According to DFT (PBEsol), the Pt2NiIn4(10-11) surface in R-3m (3.6 Å film) has a calculated energy band gap of 0.0 eV.

At the HSE06 hybrid DFT level, Cs4IrS3O in P1 (remark: not the ground state) shows a calculated energy band gap of 1.1 eV.

At the HSE06 hybrid DFT level, a (110) thin film of PtZnIn (about 11 Å thick, with Al for the outermost In) shows a calculated energy band gap of 0.0 eV.

According to r2SCAN meta-GGA, the (0001) surface of Ti4Nb3Pt2 in P-3m1 (8.4 Å film) has a calculated energy band gap of 0.0 eV.

According to HSE12s+SOC, the (110) surface of alpha-Rb2Te in Pnma (9.4 Å film) has a calculated energy band gap of 2.0 eV. Experimentally, bulk Rb2Te (phase not stated) has a band gap of 3.3 eV.

At the PBEsol+DMFT level, the CrAl4(110) surface in I4/m (9.1 Å film) shows a calculated energy band gap of 0.0 eV.

According to HSE06 hybrid DFT, NaAlPb2O6 in R3 has a calculated energy band gap of 1.8 eV.

According to r2SCAN meta-GGA, the CoNi2Sn4(110) surface in C2/m (7.6 Å film) has a calculated energy band gap of 0.0 eV.